Computed values

[PBE0-D3(BJ)//ωB97X-D3(BJ)] gaseous P(OEt)3, name: triethoxyphosphine (remark: not checked against measurements): IE_v = 8.70 eV, adiabatic ionisation potential (AIP) = 7.65 eV